Calculated properties

* Ru(0001) (clean surface), reaction TiCl4 → TiCl3* + Cl*, surface cell area 1.01 nm²: rev-vdW-DF2//r²SCAN+rVV10 (remark: not checked against measurements; other bonds change too) reaction energy before product desorption, relative to the separated reactants -2.99 eV